Calculated properties

r2SCAN meta-GGA run on NiSi3 (P6_3/mcm, #193) finished: density = 3.84 g cm⁻³, E_compound − E_competing phases = 544 meV/atom, cohesive energy per atom = 4.38 eV per atom, DOS at E_F = 0.47 per eV per atom